Computed values

RbCdP (P-6m2), keeping the CsCdP lattice by r²SCAN → calculated band gap 0.3 eV